Computed values

When OH⁻-induced rupture of the Si–H bond of SiH2(OH)-H in aqueous media (3 further explicit waters, etchant at 1 mol/L, an alternative to the lowest path found, associative path) is calculated with r2SCAN-D4/SMD//B3LYP-D4 (remark: this method missed its lab check), the Gibbs energy barrier at 25 °C (largest rise from the reactants or any minimum reached first) is 55.3 kJ/mol.
When the aqueous cleavage of the Si-N bond of SiF3-NHSiH3 (a cluster model of silicon nitride) by water (no further explicit waters, etchant at 1 mol/L, associative path) is calculated with ωB97M-V/C-PCM//B3LYP-D4 (remark: this method missed its lab check; ωB97M-V's Si-N barriers are far below those from measured etch rates), the Gibbs energy barrier at 25 °C (largest rise from the reactants or any minimum reached first) is 103.8 kJ/mol and the log10 of the Eyring rate per bond in s⁻¹ (25 °C, in pure water) is -5.4.
We ran LC-ωPBE-D3(BJ)/SMD//B3LYP-D4 on acid hydrolysis of the Si-C bond of SiF3-C6H5 by H3O⁺ in water (cluster model of an as-deposited or plasma-treated low-k film) (3 further explicit waters, etchant at 1 mol/L, associative path) (remark: this method missed its lab check; probably too high, as the hydronium must stay beside the bond) and found that its Gibbs energy barrier at 25 °C (largest rise from the reactants or any minimum reached first) is 146.9 kJ/mol and its log10 of the Eyring rate per bond in s⁻¹ (25 °C, 1 mol/L of etchant) is -12.9.
When the aqueous cleavage of the Si-O bond of Si(OSi(OH)3)2(OH)-OSi(OH)3 (a cluster model of SiO2) by H3PO4 (3 further explicit waters, etchant at 1 mol/L, associative path) is calculated with ωB97M-V/SMD//B3LYP-D4 (remark: this method missed its lab check), the Gibbs energy barrier at 25 °C (largest rise from the reactants or any minimum reached first) is 66.4 kJ/mol, the log10 of the Eyring rate per bond in s⁻¹ (25 °C, 1 mol/L of etchant) is 1.2 and the log10 of the second-order Eyring rate constant per bond in L mol⁻¹ s⁻¹ (25 °C, dilute limit) is 1.2.